With r2SCAN+rVV10, we obtain for an anatase cell of 16 TiO₂ units with scandium replacing 1 of the titanium atoms and 1 Li in the interstices (most stable arrangement identified, unstressed, Pmm2 (No. 25)) (remark: not checked against measurements) a shortest lattice parameter of 3.799 Å, a middle lattice parameter of 3.813 Å, a max(a, b, c) of 9.507 Å, a formula unit volume V_fu of 34.43 Å³ and a largest displacement magnitude u_max from ideal positions of 0.28 Å.